First-principles data

DFT (PBEsol) predicts that AuCrTe₂(101̄0) surface in R3̄m, no. 166 (3.4 Å thick film) has a density of states within about 0.2 eV of the Fermi level of 0.489 states/eV per atom, a spin polarisation near the Fermi level of 71.49 % and a largest spin moment on one atom of 3.362 μB. WC predicts that a (100) film of Sc5SiSe4 (about 9 Å thick ({310} on the underlying cubic axes)) has a density of states within about 0.2 eV of the Fermi level of 0.502 states/eV per atom. r2SCAN meta-GGA gives SrScAs(101) surface in P4/nmm, no. 129 (11.6 Å thick film) a density of states within about 0.2 eV of the Fermi level of 0.789 states/eV per atom. N12 gives YCu₄As₂(100) surface in P4₂/mnm, no. 136 (11.0 Å thick film) a density of states within about 0.2 eV of the Fermi level of 0.248 states/eV per atom. DFT-LDA predicts that Ti₂ZnGe₃(110) surface in Amm2, no. 38 (7.7 Å thick film) has a density of states within about 0.2 eV of the Fermi level of 0.590 states/eV per atom. DFT (PBEsol) gives Ca₃CuN₂O(110) surface in P4/mmm, no. 123 (7.4 Å thick film) a density of states within about 0.2 eV of the Fermi level of 0.595 states/eV per atom. r2SCAN meta-GGA gives the (110) surface of Sc2IrCo in Fm-3m (8.9 Å film) a density of states within about 0.2 eV of the Fermi level of 0.633 states/eV per atom, a spin polarisation near the Fermi level of -18.55 % and a largest spin moment on one atom of 1.526 μB. r2SCAN meta-GGA predicts that aluminium(110) surface in I4/mmm, no. 139 (22.0 Å thick film) (remark: doubtful) has a density of states within about 0.2 eV of the Fermi level of 0.443 states/eV per atom. HISS+SOC gives the (100) surface of SrLaSi4 in I-4m2 (6.6 Å film) a density of states within about 0.2 eV of the Fermi level of 0.318 states/eV per atom. HSE12s gives Sr₃CaZn₂(110) surface in P4/mmm, no. 123 (5.5 Å thick film) (remark: doubtful) a density of states within about 0.2 eV of the Fermi level of 0.791 states/eV per atom. HSE06 hybrid DFT predicts that Zr₂ZnAl(010) surface in Amm2, no. 38 (8.4 Å thick film) has a density of states within about 0.2 eV of the Fermi level of 0.771 states/eV per atom. HSEsol+SOC predicts that Au₂AgIn(100) surface in I4̄m2, no. 119 (4.1 Å thick film) (remark: doubtful) has a density of states within about 0.2 eV of the Fermi level of 0.198 states/eV per atom.